Co3Fe (Pm-3m), fixed Pt3Fe cell; GGA-PBEsol; mean nearest-neighbour (NN) spacing: 2.727 Å; mean bond length between the Co site and its 12 nearest neighbours: 2.727 Å
ordered Mo0.25W0.75S0.5Se1.5, sheet, biaxial strain ε∥ = -3%; GGA-PBE; mean nearest-neighbour (NN) spacing: 2.463 Å; geometric thickness (center to center of the outermost atoms): 3.482 Å; minimum distance from Se to its nearest neighbors: 2.522 Å; d_max from Se to its first coordination shell: 2.539 Å
L10 iron platinum, +1% (001) biaxial strain, out-of-plane dimension fixed; DFT-LDA; mean nearest-neighbour (NN) spacing: 2.648 Å; minimum distance from Fe to its nearest neighbors: 2.648 Å; d_max from Fe to its first coordination shell: 2.687 Å
ordered CuZnAs0.25P0.75 (P-43m), +3% (001) biaxial strain, out-of-plane dimension fixed; GGA-PBE; mean nearest-neighbour (NN) spacing: 2.502 Å; d_max from Cu to its first coordination shell: 3.077 Å
Sr3ZrHf2O9 (P4/mmm), +3% (001) biaxial strain, out-of-plane dimension fixed; GGA-PBEsol; mean nearest-neighbour (NN) spacing: 2.259 Å; minimum distance from O to its nearest neighbors: 2.052 Å; d_max from O to its first coordination shell: 2.119 Å
TiZn2 Laves phase, +3% (0001) biaxial strain, out-of-plane dimension fixed; GGA-PBEsol; mean nearest-neighbour (NN) spacing: 2.629 Å; minimum distance from Ti to its nearest neighbors: 2.920 Å; d_max from Ti to its first coordination shell: 3.155 Å
LiZnN (F-43m), +1.6% biaxial strain in the (110) plane, other dimensions held; GGA-PBEsol; mean nearest-neighbour (NN) spacing: 2.115 Å; minimum distance from N to its nearest neighbors: 2.114 Å; d_max from N to its first coordination shell: 2.139 Å
Zr4Ti2NbN7 (R-3m), +1% (0001) biaxial strain, out-of-plane dimension fixed; GGA-PBE; mean nearest-neighbour (NN) spacing: 2.243 Å; minimum distance from Nb to its nearest neighbors: 2.236 Å; d_max from Nb to its first coordination shell: 2.236 Å
SrAl6HfO12 (C2), +1.5% (001) biaxial strain, out-of-plane dimension fixed; GGA-PBE; mean nearest-neighbour (NN) spacing: 1.815 Å; minimum distance from O to its nearest neighbors: 1.708 Å; d_max from O to its first coordination shell: 1.859 Å
Ni2LiAg3H4 (C2), fixed Pt2LiAg3H4 cell; GGA-PBEsol; mean nearest-neighbour (NN) spacing: 1.807 Å; mean bond length between the Ni site and its 2 nearest neighbours: 1.584 Å
Nb4CN3 (R-3m), +3% shear, axes [0001] and [1-100]; GGA-PBEsol; mean nearest-neighbour (NN) spacing: 2.170 Å; minimum distance from C to its nearest neighbors: 2.168 Å; d_max from C to its first coordination shell: 2.176 Å
NbTi3O8 (Pmm2), +4.5% shear, axes [010] and [100]; GGA-PBEsol; mean nearest-neighbour (NN) spacing: 1.869 Å; minimum distance from O to its nearest neighbors: 1.791 Å; d_max from O to its first coordination shell: 2.034 Å
HfPtS4 (P2/m), +3% (100) biaxial strain, out-of-plane dimension fixed; r2SCAN+D3(BJ); mean nearest-neighbour (NN) spacing: 2.456 Å; minimum distance from S to its nearest neighbors: 2.433 Å; d_max from S to its first coordination shell: 2.563 Å
Ta5TiC6 (C2/m), +2.4% biaxial strain in the (001) plane, other dimensions held; GGA-PBEsol; mean nearest-neighbour (NN) spacing: 2.228 Å; minimum distance from Ti to its nearest neighbors: 2.230 Å; d_max from Ti to its first coordination shell: 2.257 Å
Ba3SnTi2O9 (P4/mmm), on the lattice of Pb3SnTi2O9; GGA-PBE; mean nearest-neighbour (NN) spacing: 2.153 Å; mean bond length between the Ba site and its 12 nearest neighbours: 2.843 Å
ordered AlP0.4As0.6 (R3m), +1% (0001) biaxial strain, out-of-plane dimension fixed; GGA-PBE; mean nearest-neighbour (NN) spacing: 2.436 Å; minimum distance from As to its nearest neighbors: 2.475 Å; d_max from As to its first coordination shell: 2.488 Å
HfNb3Ge4 (Pmmn), on the lattice of HfNb3Si4; GGA-PBEsol; mean nearest-neighbour (NN) spacing: 2.593 Å; mean bond length between the Ge site and its 12 nearest neighbours: 2.861 Å
ordered CuSn0.5Ge0.5O3 (R3), fixed Cd2SnGeO6 cell; GGA-PBE; mean nearest-neighbour (NN) spacing: 2.023 Å; mean first-shell distance ⟨R⟩ for the Cu site: 2.200 Å
AlAsO4 (I-4), -3% uniaxial strain along [001], other dimensions held; GGA-PBEsol; mean nearest-neighbour (NN) spacing: 1.706 Å; minimum distance from As to its nearest neighbors: 1.696 Å; d_max from As to its first coordination shell: 1.696 Å
Au3Cu3Sn2 (Amm2), +2.25% shear strain between [001] and [100]; DFT-LDA; mean nearest-neighbour (NN) spacing: 2.606 Å; minimum distance from Au to its nearest neighbors: 2.623 Å; d_max from Au to its first coordination shell: 3.216 Å
ordered Mg0.5Zn0.5O (Pmn21), +1.6% (001) biaxial strain, out-of-plane dimension fixed; GGA-PBE; mean nearest-neighbour (NN) spacing: 2.014 Å; minimum distance from Mg to its nearest neighbors: 2.010 Å; d_max from Mg to its first coordination shell: 2.014 Å
zincblende gallium bismide, +1% [110] uniaxial strain, lateral dimensions fixed; GGA-PBEsol; mean nearest-neighbour (NN) spacing: 2.746 Å; minimum distance from Bi to its nearest neighbors: 2.746 Å; d_max from Bi to its first coordination shell: 2.751 Å
molybdenum(IV) telluride (MoTe2), sheet; GGA-PBE; mean nearest-neighbour (NN) spacing: 2.730 Å; geometric thickness (center to center of the outermost atoms): 3.612 Å; unit-cell edge length a: 3.545 Å; mean bond length between the Te site and its 3 nearest neighbours: 2.730 Å
ordered Zr0.5Ti0.5Se2, sheet, biaxial strain ε∥ = +1.6%; GGA-PBE; mean nearest-neighbour (NN) spacing: 2.616 Å; geometric thickness (center to center of the outermost atoms): 3.123 Å; minimum distance from Zr to its nearest neighbors: 2.695 Å; d_max from Zr to its first coordination shell: 2.698 Å
ordered Sn0.125Si0.875 (P-43m), fixed GeSi7 cell; r2SCAN meta-GGA; mean nearest-neighbour (NN) spacing: 2.349 Å; mean bond length between the Sn site and its 4 nearest neighbours: 2.482 Å
cobalt monoboride (CoB) (Pnma), +1.6% (001) biaxial strain, out-of-plane dimension fixed; DFT-LDA; mean nearest-neighbour (NN) spacing: 1.955 Å; minimum distance from B to its nearest neighbors: 1.850 Å; d_max from B to its first coordination shell: 2.142 Å
ordered Zr0.5Ti0.5N (P4/mmm), +2.25% (100) biaxial strain, out-of-plane dimension fixed; GGA-PBEsol; mean nearest-neighbour (NN) spacing: 2.231 Å; minimum distance from Zr to its nearest neighbors: 2.231 Å; d_max from Zr to its first coordination shell: 2.246 Å
MgP2SnS6, sheet, biaxial strain ε∥ = -1.6%; r2SCAN meta-GGA; mean nearest-neighbour (NN) spacing: 2.171 Å; geometric thickness (center to center of the outermost atoms): 3.390 Å; minimum distance from S to its nearest neighbors: 2.024 Å; d_max from S to its first coordination shell: 2.024 Å
Ge3Si3N8 (R-3m), +1.5% biaxial strain in the (0001) plane, other dimensions held; GGA-PBE; mean nearest-neighbour (NN) spacing: 1.872 Å; minimum distance from N to its nearest neighbors: 1.796 Å; d_max from N to its first coordination shell: 2.019 Å
InAlO3 (P63/mmc), +1% [0001] uniaxial strain, lateral dimensions fixed; GGA-PBEsol; mean nearest-neighbour (NN) spacing: 1.948 Å; minimum distance from In to its nearest neighbors: 2.181 Å; d_max from In to its first coordination shell: 2.181 Å
ordered Hf0.5Zr0.5O2 (P-4m2), +4.5% shear, axes [001] and [110]; GGA-PBEsol; mean nearest-neighbour (NN) spacing: 2.062 Å; minimum distance from O to its nearest neighbors: 2.055 Å; d_max from O to its first coordination shell: 2.072 Å
ordered Hf0.8Zr0.2Se2 (P-3m1), +2.4% (0001) biaxial strain, out-of-plane dimension fixed; PBE+D3(BJ); mean nearest-neighbour (NN) spacing: 2.691 Å; minimum distance from Hf to its nearest neighbors: 2.688 Å; d_max from Hf to its first coordination shell: 2.688 Å